{"formula": "tetragonal Co2GeV", "sg": "I4/mmm, No. 139", "xc": "r2SCAN", "S-wave velocity of the polycrystalline material [km s⁻¹]": 3.251, "elastic-constant Debye temperature TD [K]": 477.1}